## a-Al$_2$O$_3$ with OH coverage of 7.2 nm⁻², W atom (bonded to 4 N, and to O of the surface) of intact adsorbed W(NtBu)2(NMe2)2, adsorbed at an areal density of 0.45/nm²
PBEsol ΔSCF on r2SCAN+rVV10 geometries results
remark: not checked against measurements; one small patch, and a learned potential made the glass; the surface is metastable, as it has a lower form; at best metastable, as a reacted form is lower; less sure for a transition metal in a compound
core-level W 4f7/2 binding-energy shift (relative to W bonded to 4 N in gaseous W(NtBu)2(NMe2)2): 0.47 eV

## a-HfO$_2$ with OH coverage of 6.7 nm⁻², W atom (bonded to 6 Cl, and to O of the surface) of intact adsorbed WCl6, adsorbed at an areal density of 0.84/nm²
HSE06 ΔSCF on r2SCAN+rVV10 geometries results
remark: not checked against measurements; one small patch, and a learned potential made the glass; at best metastable, as a reacted form is lower; a bond of the surface opens; less sure, as electrons probably drifted into a level that the hole pulls down; less sure for a transition metal in a compound
ΔE$_B$(W 4f7/2) relative to W bound to 6 Cl in WCl$_6$(g): -3.21 eV

## bare TiN(100) surface, W atom (bonded to 5 Cl, and to N of the surface) of intact adsorbed WCl5, adsorbed at an areal density of 0.86/nm²
PBEsol ΔSCF on r2SCAN+rVV10 geometries results
remark: not checked against measurements; about the mean of a spin-split line; less sure for a transition metal in a compound
work-function-corrected W 4f7/2 binding energy shift vs. W with 6 bonded F neighbours in WF$_6$ vapour (Φ of the adsorbate-free surface added): -10.26 eV

## pristine iridium (111) substrate, W atom (bonded to 6 Cl, and to Ir of the surface) of intact adsorbed WCl6, adsorbed at an areal density of 0.98/nm²
RPBE ΔSCF on r2SCAN+rVV10 geometries results
remark: not checked against measurements; at best metastable, as a reacted form is lower; less sure for a transition metal in a compound
work-function-corrected W 4f7/2 binding energy shift vs. W with 6 bonded Cl neighbours in WCl$_6$ vapour (Φ of the adsorbate-free surface added): -4.29 eV